HSE06 (relaxed in HSE06) run on one H substituting for O in amorphous In2O3, mean of the values at the individual sites (remark: a learned potential made the glass; not checked against measurements; the RPA puts such levels lower in energy; only 7 of 21 sites gave a value; leaves out sites that trap nothing, so probably too deep for the whole film; some of its traps are shallow in r2SCAN, and may ionise in a larger cell) finished: (+/-) level's depth below the conduction band minimum = -1.09 eV, +1/-1 defect level depth below the conduction band edge (positive = below E_C), after any hop to a lower-energy site in each charge state = -1.36 eV
LAK ΔSCF on r2SCAN geometries run on amorphous Al2O3 between TiN(001) electrodes with 5.2 more O per nm², Ti atom (bonded to 1 O at 1.90 Å and 6 N at 2.10 to 2.35 Å; bonded to the added O; 4.3 Å into the electrode from the electrode's outer plane) at interstitial O (3.2 Å into the electrode from the electrode's outer plane) in a stack (remark: atoms' shifts narrowly missed their lab check; one small model of the interface; the stack has a lower, rebuilt form) finished: Ti 2p3/2 core-electron binding energy (CEBE) from the Fermi level, with one-line calibration to experiment = 455.19 eV, Ti 2p XPS peak shift on the binding-energy scale, measured from the mean position inside the defect-free electrode = 0.27 eV
HSE06 (partly with r2SCAN force constants) + T-matrix and Boltzmann transport run on wurtzite ZnO (space group P63mc), C on O's site, neutral, 2 unpaired electrons, 1e20 defects/cm³ (remark: the same calculation in r2SCAN missed its lab check; leaves out scattering by the defect's spin or reorientation; the change in the bonds probably reaches beyond the atoms calculated; from a small supercell, whose images affect the defect strongly; the longest shear waves are probably too slow) finished: average defect scattering rate of 0.5 THz phonons from the force-constant difference alone = 0.45 ns⁻¹, average defect scattering rate of 1 THz phonons from the force-constant difference alone = 5.0 ns⁻¹
rev-vdW-DF2 run on In in place of one Ni atom 3.8 Å below the Ni-terminated δ-Ni2Si(100) surface, axes b < a < c, In relaxes off the site (remark: a host atom moved far off its site) finished: In z-coordinate relative to the top atoms of the clean slab (positive towards vacuum) = -1.89 Å, off-site relaxation distance of indium = 1.95 Å, distance between In and the closest Ni atom = 2.47 Å, distance between In and the closest Si atom = 2.66 Å, Bader effective charge of In = 0.45 e, maximum displacement of the host atoms = 1.40 Å
rev-vdW-DF2 run on the reaction Ti(NH2)I* + H* → Ti(NH2)* + HI* on N/Ti-terminated TiN(100) (remark: this method missed its lab check; no saddle, and the path may rise further; the top lies below the separated reactants or products) finished: ΔE_max of the proposed path vs. separately adsorbed reactants = 2.29 eV
r2SCAN run on O_i in a-InGaZnO4, at a site where it rests at charge 0 as a peroxide ion, with O bonded to Ga at 1.91 Å, Ga at 2.08 Å, and O bonded to Zn at 2.00 Å, In at 2.17 Å, Fermi level at the conduction band minimum, against ½O2 (remark: a learned potential made the glass; not checked against measurements, and a related check on crystals missed; one site in one model; includes a lasting rearrangement of the glass) finished: E_form, charge state -2 = -0.84 eV
transition-state theory on ωB97M-V//r2SCAN+rVV10 run on methylated a-SiO2 slab modeling SiOCH, bearing 2.8 Si-CH3 groups and 1.4 OH groups per nm², reaction C-H* + RuO4 → C-(RuO4·H)* at a full inhibitor layer of butylphosphonic acid (bound by BuPO3H2 + OH* → PC4H10O3* + H2O; 0.7 per nm²), 1.45 nm² supercell, gas pressure 10 Pa (remark: not checked against measurements; its electronic state is in doubt; one patch of a glass that a learned potential made; the slab may have a lower form; with estimated vibrations) finished: log10 of the net rate per site in s⁻¹ at 150 °C, ignoring competing reactions = -10.1, log10 of the net rate per site in s⁻¹ at 250 °C, ignoring competing reactions = -8.1, log10 of the net rate per site in s⁻¹ at 350 °C, ignoring competing reactions = -6.7
HSE06 on r2SCAN+rVV10 geometries run on tetragonal (P42/nmc) HfO2 with In on 6.25% of the cation sites and compensating vacancies on 1.56% of the O sites, clamped to the polar phase's (111) plane at 0% biaxial strain, in its own lowest orientation, one quasi-random Hf30In2O63 cell (remark: not checked against measurements; the tetragonal cell is distorted, and is tetragonal only on average) finished: calculated bandgap (counting any defect levels) = 5.14 eV
rev-vdW-DF2//r2SCAN+rVV10 run on monoclinic ZrO2(-111), hydroxylated (4.5 bridging OH per nm²), reaction Hf(NO3)4 → Hf(NO3)3* + NO3*, in-plane cell area 1.33 nm² (remark: r2SCAN+rVV10 missed its lab check on barriers; a higher saddle may lie on the way; includes a rearrangement of the surface; the adsorbed molecule has a nearly broken bond) finished: activation barrier from the adsorbed state = 0.76 eV
r2SCAN+rVV10 run on Pca2₁ ZrO2 with 6.25% Fe on cation sites, compensated by vacancies on 1.56% of O sites, fully relaxed, one Zr30Fe2O63 special quasirandom structure (SQS), single-domain, x_1 along the long axis and x_3 along P, with P referenced to fluorite finished: electronic (clamped-ion) part of the piezoelectric coefficient e33 = 0.62 C/m2, internal-relaxation part of the piezoelectric stress coefficient e33 = -1.93 C/m2, clamped-ion elastic constant C33 = 423 GPa
r2SCAN run on P21/c Hf0.5Zr0.5O2 with 18.8% of the cations replaced by Si, fully relaxed Hf13Zr13Si6O64 supercell, one special quasi-random structure (remark: the monoclinic phase is strongly distorted) finished: tr(ε^S)/3 (static, relative) = 18.5, minimum principal value of the static relative permittivity tensor at fixed strain = 16.3, intermediate principal component of the static permittivity tensor (clamped) = 18.6, highest principal component of the static clamped-strain permittivity = 20.7
BEEF-vdW on rev-vdW-DF2 geometries run on bare α-Al2O3(0001) slab, ordered monolayer of the sulfonic acid C10H5F17O3S (R-SO3H → RSO3* + H*, R = 1H,1H,2H,2H-perfluorodecyl, H* on a surface anion) (remark: not checked against measurements; a small difference, which magnifies errors) finished: differential reaction energy per molecule from 2.56 to 3.41 molecules/nm² (negative = favorable) = -3.1 eV
DD-PBE0 on r2SCAN geometries run on Fe interstitial in a-SiO2, total charge +1, E_F halfway between the band edges, sample mean over cells with the metal at each cell's lowest-energy site (remark: not checked against measurements; a learned potential made the glass) finished: solution energy relative to an isolated Fe atom = -1.60 eV
ωB97X-D3(BJ) run on gas-phase reaction MoOF4 + cyclo[NHSiH2NHSiH2] → MoO(cyclo[NSiH2NHSiH2])F3 + HF, second reactant: a molecular model of a silazane ring of two Si; surface modeled: silicon nitride (remark: a structure keeps a stray imaginary mode) finished: H–N bond length (reacting bond, second reactant) = 1.00 Å, Mayer bond order of the second reactant's reacting hydrogen–nitrogen bond = 0.96
r2SCAN ΔSCF on r2SCAN+rVV10 geometries run on Si-terminated bare CoSi2(111) surface (outermost trilayer Si-Co-Si), Cl atom (bonded to Si and Co of the surface; one of 2 alike) of reacted SiCl4 (split into Cl2Si (on Co) and 2 × Cl (on Co and Si)), surface coverage 0.91 nm⁻² (remark: not checked against measurements; other products may be lower) finished: Cl 2p3/2 CLS vs. Si-bonded Cl in gas-phase SiCl4 (WF of the adsorbate-free surface added) = -2.69 eV, initial-state contribution to the chlorine 2p3/2 chemical shift from chlorine bonded to silicon in SiCl4 vapour, corrected by adding the adsorbate-free substrate's work function = 0.56 eV, final-state contribution to the Cl 2p3/2 core-level shift relative to Cl bonded to Si in gas-phase SiCl4, with the work function of the adsorbate-free surface added = -3.25 eV
HSE06 + Boltzmann transport with a constant relaxation time run on ScIr3B4 (space group P63/m), r2SCAN structure (remark: the same calculation in r2SCAN missed its lab check on Hall coefficients for a constant mean free path) finished: ordinary Hall effect (OHE) coefficient in a weak a-axis magnetic field at 295 K (negative for electrons) = 52.8 ×10⁻¹⁰ m³/C, low-field ordinary Hall coeff. (295 K, B ∥ c, n-type negative) = 22.3 ×10⁻¹⁰ m³/C, directional mean of the ordinary Hall coefficient for ω_cτ ≪ 1 at 295 K (R_H < 0 for electrons) = 42.6 ×10⁻¹⁰ m³/C
r2SCAN+rVV10 run on Si(100)-(2×1), with one NH2 and one H on each dimer, and every NH2 on the same side of the row, band of the rock of NH2 bonded to Si (4 modes per cell) at the reacting site before the step N-H* + HfCl4 → N-HfCl3* + HCl, 1.2 nm² cell finished: ω_harm (lowest mode of the band) = 859 cm⁻¹, harmonic wavenumber of the highest mode in the band = 874 cm⁻¹
ωB97M-V//ωB97X-D3(BJ) run on the gas-phase oxidative addition CoCl2 + HCl → CoHCl3 (remark: this method missed its lab check on activation energies; the saddle lies below the product; spin-contaminated) finished: enthalpic barrier at 298 K from infinitely separated reactants along the doublet reaction path = 229.8 kJ mol⁻¹
HSE06 on r2SCAN geometries run on amorphous InGaZnO_x (In/Ga/Zn molar ratio 3/1/2), In atom (bonded to 5 O; 3.96 Å from the defect) at an O vacancy holding one H (charge +1; as H on metal; the missing O was bonded to 2 In, 1 Ga and 1 Zn; nearest metals In at 2.0 Å, In at 2.2 Å, Ga at 2.3 Å, Zn at 2.9 Å and Ga at 3.3 Å) (remark: such values missed their lab check, which had only other elements; a learned potential made the glass) finished: C_Q(¹¹⁵In) = -248 MHz
HSE06 on r2SCAN geometries run on amorphous In-Zn oxide (In:Zn = 1:3), O atom (bonded to 2 In and 2 Zn; 2.99 Å from the defect) at interstitial H (charge -1; as H on metal; nearest metals Zn at 1.7 Å, Zn at 1.7 Å, Zn at 2.6 Å, Zn at 2.6 Å and Zn at 2.7 Å) (remark: such values missed their lab check; a learned potential made the glass; usually not the lowest form at this charge) finished: ¹⁷O quadrupolar coupling constant C_Q = -2.90 MHz
HSE06-D3(BJ) on r2SCAN+rVV10 geometries run on parallel bilayer of H-WTe2 on H-MoTe2 in AbA BcB stacking, stacking order: bottom → top, anions: uppercase, in-plane lattices: strained to match (remark: not checked against measurements) finished: electrostatic potential step Δφ across the slab (vacuum above minus below) = -20.5 mV
HSE06 run on cuprite (Cu2O), Cl–H defect pair (Cl_O–H_i), ground-state configuration in each charge state (remark: the supercell may bias an open shell's anisotropy; not checked against measurements) finished: Fermi level above E_V at which the stable charge state changes between +1 and 0, for a hydrostatic volume change of -1.5% = 0.402 eV, Fermi level above E_V at which the stable charge state changes between +1 and 0, for a hydrostatic volume change of +1.5% = 0.407 eV, E_v-referenced +1/0 charge-state transition energy at -2% biaxial strain in the (001) plane, most favourable orientation = 0.368 eV, E_v-referenced +1/0 charge-state transition energy at +2% biaxial strain in the (001) plane, most favourable orientation = 0.315 eV, (+1/0) charge transition level above the VBM at -1% strain under uniaxial stress along [110], most favorable defect orientation = 0.369 eV, (+1/0) charge transition level above the VBM at +1% strain under uniaxial stress along [110], most favorable defect orientation = 0.380 eV
r2SCAN+rVV10 run on isolated slab with 8 metal-atom layers built from bulk ferroelectric Pca21 Hf0.5Zr0.5O2 in the (001) orientation, slab with 2 H2O taken up per side in a 26 Å² cell, c as the polar axis, Hf planes alternating with Zr planes, positive/negative faces defined as cut (remark: not checked against measurements; the film left that phase as it relaxed, and what it became depends on the search) finished: interlayer spacing between cation layers 1 and 2 (numbered from the positively polarized surface) = 2.770 Å, interlayer spacing between cation layers 2 and 3 (numbered from the positively polarized surface) = 2.344 Å, interlayer spacing between cation layers 3 and 4 (numbered from the positively polarized surface) = 2.819 Å, interlayer spacing between cation layers 4 and 5 (numbered from the positively polarized surface) = 2.325 Å, interlayer spacing between cation layers 5 and 6 (numbered from the positively polarized surface) = 2.819 Å, interlayer spacing between cation layers 6 and 7 (numbered from the positively polarized surface) = 2.343 Å
HSE06 on r2SCAN geometries run on amorphous GaZnO_x (Ga/Zn = 5/1), O atom (bonded to 3 Ga; 2.60 Å from the defect) at an O vacancy holding one H (charge -1; as H on metal; the missing O was bonded to 3 Ga; nearest metals Ga at 1.5 Å, Ga at 1.7 Å, Ga at 2.1 Å, Ga at 3.2 Å and Ga at 3.4 Å) (remark: such values missed their lab check; a learned potential made the glass; metals trap two of the electrons, and in HSE06 such forms are almost never as stable as charge +1) finished: ¹⁷O quadrupolar coupling constant C_Q = 5.85 MHz
r2SCAN on r2SCAN+rVV10 geometries run on clean Cu(111) surface, reacted SiHCl3 (split into Cl2HSi (on Cu) and Cl (on Cu)), surface coverage 1.14 nm⁻² (remark: other products may be lower) finished: Φ_(surface+adsorbate) = 5.18 eV
scalar-relativistic MP2 run on an isolated pair of neutral Ti and Zn atoms, lowest electronic state found, relative to the separate atoms (remark: not checked against measurements) finished: two-body interaction energy at 1.8 Å separation = 4.054 eV, two-body interaction energy at 2 Å separation = 1.915 eV, two-body interaction energy at 2.2 Å separation = 0.882 eV, two-body interaction energy at 2.4 Å separation = 0.433 eV
PBE0-D3(BJ)//ωB97X-D3(BJ) run on dissociative attachment process e + MoCl3(NH2) → Cl + MoCl2(NH2)⁻ in the gas phase (remark: not checked against measurements) finished: thermodynamic energy threshold E_thr at 0 K = 1.92 eV
ωB97X-D3(BJ) run on the gas-phase protolysis MoCl4 + HI → MoCl3I + HCl finished: length of the reacting Mo–Cl bond in the first reactant = 2.22 Å, Mo–Cl Mayer bond order in the first reactant (reacting bond) = 1.12, Hirshfeld charge q_Mo in reactant 1 = 0.61 e, H–I bond length (reacting bond, second reactant) = 1.61 Å, Mayer bond order of the second reactant's reacting hydrogen–iodine bond = 0.99
harmonic transition-state theory on r2SCAN+rVV10//rev-vdW-DF2 run on elementary step CH3NH2* → CH2NH2* + H* at the Al/Sc-terminated (111) surface of Al3Sc (remark: the same calculation in rev-vdW-DF2 missed its lab check on barriers) finished: 200 °C forward rate constant, log10(k/s⁻¹) = -1.5, 300 °C forward rate constant, log10(k/s⁻¹) = 0.9, 400 °C forward rate constant, log10(k/s⁻¹) = 2.6, log10 of the site-normalized backward rate constant in s⁻¹ at unit coverages, 300 °C = 1.3, log10 γ at 300 °C, γ = reaction probability per gas-surface collision = -5.1
r2SCAN-D4//ωB97X-D3(BJ) run on the gas-phase dissociative electron attachment e⁻ + CoClBr → CoCl + Br⁻ (remark: not checked against measurements) finished: thermodynamic energy threshold E_thr at 0 K = 0.47 eV
transition-state theory with Eckart tunneling on PBE0-D3(BJ)//ωB97X-D3(BJ) run on gas-phase CH3OH oxidative addition to the (acac)Rh fragment giving (acac)RhH(CH3O), acac: acetylacetonate (remark: the same calculation in ωB97M-V missed its lab check on rates; a ground state's spin is unsure; needs a change of spin, so may be far slower; may be far slower at low pressure) finished: log10 of the high-pressure rate constant k_∞ (cm³ molecule⁻¹ s⁻¹) on the singlet potential energy surface at T = 100 °C = -13.2, log10 of the high-pressure rate constant k_∞ (cm³ molecule⁻¹ s⁻¹) on the singlet potential energy surface at T = 200 °C = -13.7, log10 of the high-pressure rate constant k_∞ (cm³ molecule⁻¹ s⁻¹) on the singlet potential energy surface at T = 300 °C = -14.0, log10 of the high-pressure rate constant k_∞ (cm³ molecule⁻¹ s⁻¹) on the singlet potential energy surface at T = 400 °C = -14.1
r2SCAN with HSE06 band edges run on gallium arsenide GaAs, B replacing As (BAs) (remark: a further charge may be stable) finished: highest stable defect charge state = 0.00 e, minimum stable charge state = -2 e